formula; space group; method; CIE 1976 lightness; CIELAB red-green coordinate a*; CIE 1976 b* coordinate; colour coordinate C* (CIELAB)
orthorhombic Sc₃Cu₂Zn₉; No. 71; DFT-r2SCAN; 80; 6; 11; 12
tetragonal Li₃Ba₂CdBi₄; No. 115; r²SCAN+rVV10; 67; 0.00; -10; 10
CaLaTe2; R-3m; r²SCAN+rVV10; 44; 5; -16; 16
tetragonal ScPd₂Au; No. 123; DFT-r2SCAN; 83; 0.00; -5; 5
cubic TiRhIrIn; No. 216; DFT-r2SCAN; 74; 7; -4; 8
orthorhombic TiTaSi; No. 70; DFT-r2SCAN; 77; 1; -1; 1
MnCu7; Fm-3m; DFT-r2SCAN; 84; -2; 4; 4
tetragonal La₂Pd₄Zn₃Al; No. 115; DFT-r2SCAN; 81; -1; 9; 9
tetragonal Cu₁₂Zn₃Ge; No. 123; DFT-r2SCAN; 87; 3; 15; 16
tetragonal IrIn₅; No. 140; DFT-r2SCAN; 83; -1; 2; 3
orthorhombic TaGa₂; No. 63; DFT-r2SCAN; 74; 1; -2; 2
ThB6; Pm-3m; DFT-r2SCAN; 61; 13; 0.00; 13
Pd15AgSn4; P4/mmm; DFT-r2SCAN; 85; -2; 4; 4
monoclinic Y₄Ag₂In₅; No. 10; DFT-r2SCAN; 76; 1; 0.00; 1
monoclinic In₂GaF₈; No. 12; DFT-r2SCAN; 41; 37; 45; 58
tetragonal Sr₂Au₃Zn₄Ga; No. 115; DFT-r2SCAN; 88; -1; 0.00; 1
tetragonal YMg₂Pt₃; No. 123; DFT-r2SCAN; 84; 0.00; 7; 7
Sr2Au5Ga3; P-4m2; DFT-r2SCAN; 84; -3; 9; 9
monoclinic SrCa₈Rh₂; No. 12; DFT-r2SCAN; 78; 1; 4; 4
orthorhombic Mg₈PdAu₂; No. 71; DFT-r2SCAN; 83; -2; -5; 5
orthorhombic PtAu₂Zn₂; No. 65; DFT-r2SCAN; 82; 1; 9; 9
Ti2AuSi2; P4/mbm; DFT-r2SCAN; 75; 4; 3; 5
orthorhombic LiLa₂Ge₄Si₂; No. 65; DFT-r2SCAN; 81; 1; 6; 6
rhombohedral HgCdSe₂; No. 160; r²SCAN+rVV10; 58; 2; -5; 5
orthorhombic Ni₅Zn; No. 65; DFT-r2SCAN; 85; 0.00; 4; 4
hexagonal nickel arsenide; No. 187; DFT-r2SCAN; 80; -1; 15; 15
orthorhombic PtIn₃; No. 62; DFT-r2SCAN; 87; 0.00; 0.00; 0.00
Ti4NiRh3; P4/mmm; DFT-r2SCAN; 71; 5; -6; 7
hexagonal TiRhAl; No. 194; DFT-r2SCAN; 82; -2; 5; 6
tetragonal Rh₂VAl; No. 139; DFT-r2SCAN; 80; -2; 1; 2
orthorhombic ScAuSi; No. 62; DFT-r2SCAN; 77; 3; 2; 3
orthorhombic La₂ScNiRh₂Sn₃; No. 38; DFT-r2SCAN; 77; 2; 0.00; 2